crystal & method & remark & thermochemical threshold energy at 0 K [eV] \\
\hline
gas-phase dissociative electron attachment e⁻ + MgH(iPr) → Mg(iPr)⁻ + H & CCSD(T)//ωB97X-D3(BJ) & not checked against measurements & 1.93 \\
electron-impact cracking of BF(NH$_{2}$) gas to B(NH$_{2}$)⁺ + F + 2e⁻ & B2GP-PLYP-D3(BJ)//ωB97X-D3(BJ) & not checked against measurements & 14.48 \\
gas-phase ion-pair formation e⁻ + SiHMe3 → SiMe3⁺ + H⁻ + e⁻ & r2SCAN-D4//ωB97X-D3(BJ) & not checked against measurements & 9.42 \\
the gas-phase ion-pair formation e⁻ + GeH3Ph → GeH3⁻ + Ph⁺ + e⁻ & B2GP-PLYP-D3(BJ)//ωB97X-D3(BJ) & not checked against measurements & 10.45 \\